Computed values

At the HSE06 level, Y-doped polar orthorhombic HfO2 (Pca2₁) with Y on 6.25% of cation sites and charge-compensating vacancies on 1.56% of O sites (σ = 0, Hf30Y2O63 SQS (one configuration), monodomain, direction 1 = longest axis, direction 3 = +P defined from the fluorite structure) (remark: not checked against measurements) shows a C11 of 360 GPa, a C22 of 403 GPa, a C33 of 401 GPa, a C23 of 130 GPa, a C13 of 106 GPa and a C12 of 140 GPa.